Q: What does r²SCAN give for EuZn2Ge2 [P4/nmm]?
A: The shear modulus is 34.1 GPa, the modulus of elasticity in tension is 88.1 GPa, the Poisson's coefficient ν is 0.29, the ρ is 7.29 g/cm^3, the inverse volume compressibility is 70.0 GPa and the universal elastic anisotropy (AU) is 0.25.

Task: estimate the r²SCAN result for monazite-type CaSO4 [P21/c].
Answer: shear modulus 37.6 GPa, modulus of elasticity in tension 96.9 GPa, Poisson's coefficient ν 0.29, ρ 3.17 g/cm^3, inverse volume compressibility 75.3 GPa and universal elastic anisotropy (AU) 0.34
Experiment gives CaSO4 (Cmcm) a density of 2.96 g/cm³ (anhydrous). Experiment gives CaSO4 (anhydrite) a shear modulus of 29.3 GPa (single crystal, 298 K, isotropic aggregate value). Experiment gives CaSO4 (anhydrite, Cmcm) a Young's modulus of 87 GPa, a Poisson's ratio of 0.28 and a bulk modulus of 54.38 GPa (298 K).

Q: What does r²SCAN give for Ti3V3C [Fd-3m]?
A: The shear modulus is 50.8 GPa, the modulus of elasticity in tension is 138 GPa, the Poisson's coefficient ν is 0.36, the ρ is 5.33 g/cm^3, the inverse volume compressibility is 158 GPa and the universal elastic anisotropy (AU) is 0.17.

Q: What does r²SCAN give for La3ZnGe3 [Imm2]?
A: The shear modulus is 44.8 GPa, the modulus of elasticity in tension is 110 GPa, the Poisson's coefficient ν is 0.23, the ρ is 6.52 g/cm^3, the inverse volume compressibility is 68.3 GPa and the universal elastic anisotropy (AU) is 0.28.

Task: estimate the r²SCAN+U result for GdMo16O44 [P1].
Answer: shear modulus 27.9 GPa, modulus of elasticity in tension 66.5 GPa, Poisson's coefficient ν 0.19, ρ 4.17 g/cm^3, inverse volume compressibility 33.4 GPa and universal elastic anisotropy (AU) 0.61

Task: estimate the r²SCAN result for Pr2Pd2In [P4/mbm].
Answer: shear modulus 29.6 GPa, modulus of elasticity in tension 79.1 GPa, Poisson's coefficient ν 0.34, ρ 8.36 g/cm^3, inverse volume compressibility 81.0 GPa and universal elastic anisotropy (AU) 0.56

Task: estimate the r²SCAN+rVV10 result for NbMoS4 [P-6m2].
Answer: shear modulus 33.7 GPa, modulus of elasticity in tension 83.8 GPa, Poisson's coefficient ν 0.24, ρ 4.69 g/cm^3, inverse volume compressibility 37.1 GPa and universal elastic anisotropy (AU) 5.6

Task: estimate the r²SCAN+U result for Y2V3O9 [P21].
Answer: shear modulus 87.5 GPa, modulus of elasticity in tension 222 GPa, Poisson's coefficient ν 0.27, ρ 4.94 g/cm^3, inverse volume compressibility 161 GPa and universal elastic anisotropy (AU) 0.14

Q: What does r²SCAN give for MgNiGa6 [R-3m]?
A: The shear modulus is 26.3 GPa, the modulus of elasticity in tension is 70.0 GPa, the Poisson's coefficient ν is 0.33, the ρ is 5.87 g/cm^3, the inverse volume compressibility is 66.5 GPa and the universal elastic anisotropy (AU) is 1.6.

Q: What does r²SCAN+rVV10 give for RaIF [P4/nmm]?
A: The shear modulus is 17.1 GPa, the modulus of elasticity in tension is 44.1 GPa, the Poisson's coefficient ν is 0.29, the ρ is 6.75 g/cm^3, the inverse volume compressibility is 34.4 GPa and the universal elastic anisotropy (AU) is 0.62.

Task: estimate the r²SCAN result for Am6ZrO12 [R-3].
Answer: shear modulus 65.6 GPa, modulus of elasticity in tension 173 GPa, Poisson's coefficient ν 0.32, ρ 10.4 g/cm^3, inverse volume compressibility 158 GPa and universal elastic anisotropy (AU) 0.06

Q: What does r²SCAN+rVV10 give for Te2Se [P63/mmc]?
A: The shear modulus is 26.2 GPa, the modulus of elasticity in tension is 68.6 GPa, the Poisson's coefficient ν is 0.31, the ρ is 6.51 g/cm^3, the inverse volume compressibility is 56.1 GPa and the universal elastic anisotropy (AU) is 1.9.

Task: estimate the r²SCAN result for Ti4TaIn3 [I4/mmm].
Answer: shear modulus 51.0 GPa, modulus of elasticity in tension 134 GPa, Poisson's coefficient ν 0.31, ρ 8.08 g/cm^3, inverse volume compressibility 120 GPa and universal elastic anisotropy (AU) 3.4

Task: estimate the r²SCAN result for Mg5Ag3 [I4/mmm].
Answer: shear modulus 29.9 GPa, modulus of elasticity in tension 76.9 GPa, Poisson's coefficient ν 0.29, ρ 4.90 g/cm^3, inverse volume compressibility 59.7 GPa and universal elastic anisotropy (AU) 3.6

Q: What does r²SCAN give for Sc5O7 [C2/m]?
A: The shear modulus is 93.7 GPa, the modulus of elasticity in tension is 242 GPa, the Poisson's coefficient ν is 0.29, the ρ is 4.27 g/cm^3, the inverse volume compressibility is 193 GPa and the universal elastic anisotropy (AU) is 1.2.

Task: estimate the r²SCAN result for AuInSnS3 [Cmcm].
Answer: shear modulus 24.1 GPa, modulus of elasticity in tension 62.2 GPa, Poisson's coefficient ν 0.29, ρ 6.29 g/cm^3, inverse volume compressibility 44.8 GPa and universal elastic anisotropy (AU) 1.0

Task: estimate the r²SCAN result for VWCo6 [P-6m2].
Answer: shear modulus 142 GPa, modulus of elasticity in tension 360 GPa, Poisson's coefficient ν 0.27, ρ 11 g/cm^3, inverse volume compressibility 258 GPa and universal elastic anisotropy (AU) 0.14

Q: What does r²SCAN give for Y4SnC2Bi [P-6m2]?
A: The shear modulus is 49.2 GPa, the modulus of elasticity in tension is 124 GPa, the Poisson's coefficient ν is 0.26, the ρ is 6.48 g/cm^3, the inverse volume compressibility is 84.4 GPa and the universal elastic anisotropy (AU) is 0.01.

Q: What does r²SCAN give for Rb2LiVO4 [Cmc21]?
A: The shear modulus is 9.5 GPa, the modulus of elasticity in tension is 26.4 GPa, the Poisson's coefficient ν is 0.38, the ρ is 3.61 g/cm^3, the inverse volume compressibility is 37.5 GPa and the universal elastic anisotropy (AU) is 6.9.

Q: What does r²SCAN give for Y3VPd12 [P4/mmm]?
A: The shear modulus is 63.1 GPa, the modulus of elasticity in tension is 165 GPa, the Poisson's coefficient ν is 0.31, the ρ is 10 g/cm^3, the inverse volume compressibility is 145 GPa and the universal elastic anisotropy (AU) is 0.30.

Q: What does r²SCAN give for Y3PdN [Cmcm]?
A: The shear modulus is 21.7 GPa, the modulus of elasticity in tension is 60.5 GPa, the Poisson's coefficient ν is 0.39, the ρ is 6.13 g/cm^3, the inverse volume compressibility is 92.5 GPa and the universal elastic anisotropy (AU) is 20.

Q: What does r²SCAN give for Sr2MgNi3Ge4 [P-4m2]?
A: The shear modulus is 45.1 GPa, the modulus of elasticity in tension is 115 GPa, the Poisson's coefficient ν is 0.27, the ρ is 6.00 g/cm^3, the inverse volume compressibility is 83.5 GPa and the universal elastic anisotropy (AU) is 0.25.

Task: estimate the r²SCAN+rVV10 result for CsGdCdSe3 [Cmcm].
Answer: shear modulus 17.5 GPa, modulus of elasticity in tension 43.1 GPa, Poisson's coefficient ν 0.23, ρ 5.63 g/cm^3, inverse volume compressibility 25.1 GPa and universal elastic anisotropy (AU) 0.96
In the lab, CsGdCdSe3 (Cmcm) shows a density of 5.621 g/cm³ (orthorhombic, 153 K, X-ray density).

Task: estimate the r²SCAN result for Ti2IrAl [F-43m].
Answer: shear modulus 80.7 GPa, modulus of elasticity in tension 211 GPa, Poisson's coefficient ν 0.30, ρ 8.68 g/cm^3, inverse volume compressibility 180 GPa and universal elastic anisotropy (AU) 0.98